## PbSn2Ge (space group I-42d)
r2SCAN+rVV10 results
net magnetization: 0.0 μ_B/atom

## Ba16Hf3Ti12SiO48 (space group I4mm)
HSEsol results
formation energy per atom: -3.3 eV atom⁻¹

## hafnium titanium nitride (Hf2Ti3N4) (space group P-3m1, #164), S interstitial
DFT-r2SCAN results
S–host binding energy for a single guest atom: 0.71 eV
ΔV_rel(S_i): 14.1 Å³
ΔM_tot of the cell on adding one S atom: 0.00 μ_B

## MgRh6SiAs3 (space group P-6m2), (10-10) surface
DFT-r2SCAN results
surface energy γ: 1.5 J/m²

## Ca4GeSiO8 (space group F-43m, #216)
DFT-HSE06 results
formation energy per atom: -2.7 eV atom⁻¹

## Ag3VO4 (space group C2/c)
DFT-r2SCAN results
theoretical density: 6.30 g/cm3
energy relative to competing phases: -49 meV atom⁻¹
E_coh: 4.33 eV atom⁻¹

## tetragonal CuCr2O4(001) slab (space group I4_1/amd, #141)
r2SCAN+rVV10 results
remark: may be polar
surface energy γ: 1.5 J/m²

## Sr2P2S6 (space group P2_1/c, #14)
DFT-HSE06 results
computed smallest direct gap: 4.29 eV
computed band gap in the presence of spin-orbit coupling: 4.28 eV

## PbSb2O6-type MnSb2O6
r2SCAN+rVV10 results
G: 62 GPa
E-modulus: 162 GPa

## AgIn3Sb2Te2(010) slab (space group Fmm2, #42), against: water
band alignment (HSE06, as a correction to r2SCAN+rVV10) results
HSE06 driving force for photocatalytic H₂ evolution at pH 7: -0.29 eV
OER driving force of photogenerated holes at pH 7 from HSE06: -0.32 eV
limiting overpotential available for splitting neutral water on the most stable crystal face at the HSE06 level: -0.32 eV

## chalcopyrite Ga0.5Al0.5As (space group I-42d, #122)
DFT-r2SCAN results
formation energy per atom: -0.5 eV atom⁻¹

## Ta4Nb4Ru (space group I4/mmm), (631) surface
DFT-r2SCAN results
surface energy γ: 2.8 J/m²

## hafnium molybdenum carbide (Hf2MoC3) (space group P-3m1, #164), C interstitial
DFT-r2SCAN results
C–host binding energy for a single guest atom: -2.98 eV
ΔV_rel(C_i): 12.2 Å³
ΔM_tot of the cell on adding one C atom: 0.00 μ_B

## indium aluminum tantalum oxide (InAl7Ta16O48) (space group Fmmm, #69)
DFT-r2SCAN results
G: 124 GPa
E-modulus: 319 GPa

## NiC2O4 (space group P21/c), neutral O vacancy
r2SCAN+U results
total magnetic moment change ΔM upon vacancy formation: 0.00 μ_B

## indium tin sulfide (In2Sn3S7) (space group P2_1/m, #11)
DFT-r2SCAN results
G: 24 GPa
E-modulus: 59 GPa

## K3AsSe4 (space group Pnma, #62)
DFT-HSE06 results
computed smallest direct gap: 2.24 eV
computed band gap in the presence of spin-orbit coupling: 2.23 eV

## magnesium nickel oxide (Mg2Ni3O8) (space group C2/m, #12), Cr replacing Ni
the study of a defect (r2SCAN, along one configuration coordinate) results
defect emission linewidth (FWHM) at T = 300 K: 0.34 eV
total Huang-Rhys (HR) factor of the defect centre: 3.7

## Ca2CdP2 (space group Cmc21)
r2SCAN+rVV10 results
B0: 54 GPa

## Ag2CdSiS4 (space group I-42m)
DFT-r2SCAN results
theoretical density: 4.51 g/cm3
energy relative to competing phases: 14 meV atom⁻¹
E_coh: 3.47 eV atom⁻¹

## bismuth scandium telluride (BiSc4Te3) (space group P6_3/mmc, #194)
r2SCAN+rVV10 results
mean surface energy of the equilibrium morphology: 0.86 J/m²
Wulff area fraction of the main facet family: 41 %
flatness of the equilibrium crystal shape: 1
elongation of the equilibrium crystal habit: 1.19
Wulff shape sphericity Ψ: 0.94
formation energy at a particle size of 5 nm: -1.064 eV atom⁻¹

## Mn-Ni compound Mn3Ni5 (space group P4/mmm, #123)
DFT-r2SCAN results
maximum local magnetic moment: 3.58 μ_B
spontaneous magnetization: 0.75 T
magnitude of the spin polarisation P at the Fermi energy: 43 %
energy change from FM to the most stable non-FM ordering: -84 meV per magnetic atom

## Nd3GeTe2 (space group Fddd, #70)
r2SCAN+rVV10 results
remark: 4f moments left out
net magnetization: 0.0 μ_B/atom

## pyrochlore-type La2Zr2O7, ion: Cu, by: interstitial, directions: 1
HSE06 (on a learned potential's structures, which DFT didn't relax again where its forces were small, with any size correction from that potential's own relaxations, and in HSE06's lattice) results
copper interstitial migration energy along the most favorable pathway (HSE06): 1.256 eV

## bismuth scandium selenide (BiScSe3) (space group P2_1/m, #11)
DFT-r2SCAN results
atomic volume: 28 A^3/atom

## rhombohedral Bi2Te3
r2SCAN+D4 results
remark: without LO-TO splitting
top zone-centre optical mode: 146 cm^-1
measured: highest zone-centre phonon = 134 cm⁻¹ (single crystal, 298 K, A1g Raman mode, bulk, Raman spectroscopy)

## Y2NiAlGe5 (space group Amm2), (110) surface, no spin
DFT-r2SCAN results
surface energy γ: 1.1 J/m²

## Ba12Sr4Ti15SiO48 (space group Cm, #8)
r2SCANh results
atomic volume: 13 A^3/atom

## Sr8O7(O2) (space group Immm, #71), nonmagnetic calculation
r2SCAN+U results
formation energy per atom: -2.8 eV atom⁻¹

## zinc-blende BePo
DFT-HSE06 results
computed smallest direct gap: 2.46 eV
computed band gap in the presence of spin-orbit coupling: 1.40 eV

## CdSbP(13-1) slab (space group C2, #5)
r2SCAN+rVV10 results
remark: perhaps lowered by a distortion
surface energy γ: 0.6 J/m²

## Ti2V4O9 (space group P-3c1)
r2SCAN+U results
net magnetization: 0.0 μ_B/atom